First-principles data

| Compound | System | Theory | Remark | Metastable (5−/6−) CTL above the VBM [eV] |
|---|---|---|---|---|
| hafnon (HfSiO₄) | nearest-neighbor P(Si)–P(Si) pair | DFT (r2SCAN) | some electrons of P_Si–P_Si(-6) may be the host's own; P_Si–P_Si(-6) may not be converged; the host may rearrange around P_Si–P_Si(-6) | 5.34 |